Compound & Space group & Theory & Remark & Energy relative to the composition-weighted average of ZnIn$_2$S$_4$ and CdIn$_2$S$_4$ in their Fd$\bar{3}$m forms [meV per atom] \\
\hline
ZnCdIn$_4$S$_8$ & F$\bar{4}$3m & revTPSS & doubtful: it includes the strain energy of another functional's geometry & 6.866 \\